Q: What does PET-MAD-S 1.6 (machine-learned potential) give for HfTi2Zr6Ag3 (Cmmm) (remark: doubtful: it relaxed to a cell whose proportions differ from the given one's by over 8%)?
A: The B0 is 93 GPa.

Task: estimate the GGA-PBEsol result for AgK2LiO2 (I4/mmm).
Answer: B0 38 GPa

Q: What does PET-OMAD-S (machine-learned potential) give for AlN3ScY (P3m1)?
A: The B0 is 196 GPa.

Q: What does PET-OMat-S+D3(BJ) (machine-learned potential) give for PRbZn (P6_3/mmc)?
A: The B0 is 38 GPa.

Task: estimate the MACE-MPA-0 (machine-learned potential) result for Ba2Cu2HfSe3S2 (C2/m).
Answer: B0 47 GPa

Q: What does GGA-PBEsol give for CsLuO2 (P6_3/mmc)?
A: The B0 is 92 GPa.

Task: estimate the GGA-PBEsol result for AgBa2CuO8 (P1) (remark: doubtful: it relaxed to a cell whose proportions differ from the given one's by over 8%).
Answer: B0 49 GPa

Q: What does MACE-MPA-0 (machine-learned potential) give for Ba5OSSb2 (P4/mmm)?
A: The B0 is 32 GPa.

Q: What does GGA-PBEsol give for BaHfLaO6Sc (R3)?
A: The B0 is 125 GPa.

Task: estimate the HSE result for GaPtRhZn (Pmmm).
Answer: B0 198 GPa

Q: What does MACE-MPA-0 (machine-learned potential) give for LaLiS8Y4 (I-4)?
A: The B0 is 75 GPa.

Q: What does HSE give for ordered PtSi0.5Ge1.5 (Pn-3m)?
A: The B0 is 142 GPa.

Q: What does SevenNet-l3i5 (machine-learned potential) give for Cu2Ta3 (I4/mmm)?
A: The B0 is 185 GPa.

Task: estimate the SevenNet-0 (machine-learned potential) result for CsKRbLaI6 (R3).
Answer: B0 7 GPa

Task: estimate the GFN1-xTB (tight binding) result for Al4As5B (R3m).
Answer: B0 79 GPa

Task: estimate the PET-MAD-S 1.6 (machine-learned potential) result for S2SeTeZn4 (I-42m).
Answer: B0 62 GPa

Task: estimate the GGA-PBEsol result for ordered FrCl0.25Br0.75 (Pm-3m).
Answer: B0 13 GPa

Q: What does SevenNet-0 (machine-learned potential) give for TiRu3B (Pm-3m)?
A: The B0 is 252 GPa.

Q: What does MACE-MPA-0 (machine-learned potential) give for magnesium hafnate (MgHfO3) (R-3)?
A: The B0 is 143 GPa.

Task: estimate the PET-OMat-S (machine-learned potential) result for BaCaSb (P4/nmm).
Answer: B0 28 GPa

Task: estimate the PET-OMAD-S (machine-learned potential) result for Hg4ZnSeTe4 (R3m).
Answer: B0 43 GPa

Task: estimate the GGA-PBEsol result for AlAsGa2P2 (Cm).
Answer: B0 80 GPa

Task: estimate the GGA-PBEsol result for TiAg3S4 (P-43m).
Answer: B0 31 GPa

Task: estimate the GGA-PBEsol result for As3Ga4InP2 (R3m).
Answer: B0 71 GPa

Task: estimate the GGA-PBEsol result for ordered Sr0.75Ca1.25As (C2).
Answer: B0 37 GPa

Task: estimate the r²SCAN result for Be5MgS4Te2 (P3m1).
Answer: B0 72 GPa

Task: estimate the GGA-PBEsol result for AuLuY2Zn2 (P-3m1).
Answer: B0 80 GPa

Q: What does GGA-PBEsol give for OTi4 (Pm-3m)?
A: The B0 is 163 GPa.

Task: estimate the r²SCAN result for TaIrCo (P63/mmc).
Answer: B0 300 GPa

Q: What does GGA-PBEsol give for AuLa2Sb (P4/mmm)?
A: The B0 is 68 GPa.

Q: What does PET-OMat-S (machine-learned potential) give for GaAl4N5 (R3m)?
A: The B0 is 186 GPa.

Q: What does GGA-PBEsol give for Al3Cu2Ti (P4/mmm)?
A: The B0 is 128 GPa.